Calculated properties

| Crystal | Case | Theory | Nuclear quadrupole coupling constant (NQCC) of gallium-69 [MHz] | Local spin population from Voronoi analysis [electrons] |
|---|---|---|---|---|
| α-gallium nitride | niobium at the gallium position, charge +1, spin 1/2, about C1 symmetry, nucleus: Ga with 4 N at 1.93 to 1.96 Å, 3.28 Å from the atom with the most spin, the higher in isotropic coupling's size of 2 such | r²SCAN on HSE06 geometries | 10.1 | 0.012 |